DFT results

compound & symmetry & case & method & result \\
\hline
Bi2IrO5 & P2_1/c & - & r2SCAN+rVV10 & E_form -1.13 eV per atom \\
TaN2 & C2/m & no spin & r²SCAN & D_calc 7.61 g/cc; E_coh per atom 6.87 eV per atom \\